Calculated properties

EAM (force field) gives Ag3NiAl4 (space group R3) a lowest optical phonon frequency at Γ (imaginary shown as negative) of 35.24 cm^-1.

DFT (PBEsol) predicts that MoAg (space group Cmmm) (-2.4% uniaxial strain along [100]) has a lowest optical phonon frequency at Γ (imaginary shown as negative) of 69.23 cm^-1.

CHGNet 0.3.0 (machine-learned potential) gives dhcp aluminium (biaxial ε_∥ = +2%, (0001) plane) a lowest optical phonon frequency at Γ (imaginary shown as negative) of 42.78 cm^-1.

DFT (PBE) gives RuAl2 intermetallic (space group I4/mmm) a lowest optical phonon frequency at Γ (imaginary shown as negative) of 252.8 cm^-1.

EAM (force field) predicts that AlPtCu2 intermetallic (space group P2/m) (remark: doubtful: it relaxed to a cell whose proportions differ from the given one's by over 8%) has a lowest optical phonon frequency at Γ (imaginary shown as negative) of 63.66 cm^-1.

optB88-vdW gives SnInPBr (space group R3m) a lowest optical phonon frequency at Γ (imaginary shown as negative) of 64.20 cm^-1.

r²SCAN+D3(BJ)-ATM predicts that LiNbS3 (space group R3c) has a lowest optical phonon frequency at Γ (imaginary shown as negative) of 82.92 cm^-1.

PET-MAD-S 1.6 (machine-learned potential) gives lanthanum hexaboride (LaB6) (space group Pm-3m) (5 GPa) a lowest optical phonon frequency at Γ (imaginary shown as negative) of 147.8 cm^-1.

PET-OMAD-S (machine-learned potential) gives PtPN3 (space group Amm2) a lowest optical phonon frequency at Γ (imaginary shown as negative) of 172.5 cm^-1.

DFT (PBEsol) gives Zn2SSe (space group P-4m2) (-1.5% uniaxial deformation along [100]) a lowest optical phonon frequency at Γ (imaginary shown as negative) of 69.02 cm^-1.

PET-OMAD-S (machine-learned potential) predicts that SiGe (space group Pmma) (biaxial ε_∥ = -2%, (010) plane) has a lowest optical phonon frequency at Γ (imaginary shown as negative) of 89.13 cm^-1.

MACE-MPA-0+D3(BJ) (machine-learned potential) predicts that Mg4ZrSnO8 (magnesium zirconium tin oxide) (space group P2/m) has a lowest optical phonon frequency at Γ (imaginary shown as negative) of 98.68 cm^-1.

SevenNet-l3i5+D3(BJ) (machine-learned potential) predicts that BaSnTi2O6 (barium tin titanium oxide) (space group Imm2) has a lowest optical phonon frequency at Γ (imaginary shown as negative) of 49.14 cm^-1.

DFT (PBE) predicts that MgSnS2 (magnesium tin sulfide) (space group P4/mmm) has a lowest optical phonon frequency at Γ (imaginary shown as negative) of 63.05 cm^-1.

RPBE gives potassium magnesium trifluoride fluoroperovskite (biaxial ε_∥ = -0.5%, (110) plane) a lowest optical phonon frequency at Γ (imaginary shown as negative) of 130.8 cm^-1.

vdW-DF-C09 gives alpha-tungstic oxide (space group P4/ncc) (8 GPa) a lowest optical phonon frequency at Γ (imaginary shown as negative) of -110.9 cm^-1.

DFT (PBEsol) predicts that ScAl2Sb3 (scandium aluminum antimonide) (space group P-6m2) has a lowest optical phonon frequency at Γ (imaginary shown as negative) of 60.42 cm^-1.

DFT (PBE) predicts that HgBi2 intermetallic (space group P6/mmm) has a lowest optical phonon frequency at Γ (imaginary shown as negative) of 11.23 cm^-1.

DFT (PBEsol) gives half-Heusler BiNiLu (biaxial ε_∥ = -1%, (001) plane) a lowest optical phonon frequency at Γ (imaginary shown as negative) of 130.5 cm^-1.

In the lab, unstrained GaN (P63mc) shows an electronic permittivity of 5.35. In the lab, unstrained GaN (wurtzite, P63mc) shows a refractive index of 2.6 (at 360 nm, near band-gap wavelength). DFT (PBE) predicts that hexagonal gallium(III) nitride (biaxial ε_∥ = +2%, (0001) plane) has a lowest optical phonon frequency at Γ (imaginary shown as negative) of 137.6 cm^-1, a mean high-frequency relative permittivity of 6.233 and a n_avg (long-wavelength limit, mean over directions) of 2.497.

PET-MAD-S 1.6 (machine-learned potential) predicts that HfSiC2 (space group P63mc) has a lowest optical phonon frequency at Γ (imaginary shown as negative) of 52.08 cm^-1.

PET-MAD-S 1.6 (machine-learned potential) predicts that W2TeO9 (space group Cmmm) has a lowest optical phonon frequency at Γ (imaginary shown as negative) of -248.7 cm^-1.

CHGNet 0.3.0 (machine-learned potential) predicts that Ti3CN2 (space group P-3m1) ((0001) in-plane biaxial strain of +1.5%, no out-of-plane cell relaxation) has a lowest optical phonon frequency at Γ (imaginary shown as negative) of 101.2 cm^-1.

PET-OMat-S (machine-learned potential) predicts that CuPt-ordered InGaAs2 (space group R3m) (+2.4% biaxial strain in the (0001) plane) has a lowest optical phonon frequency at Γ (imaginary shown as negative) of 45.23 cm^-1.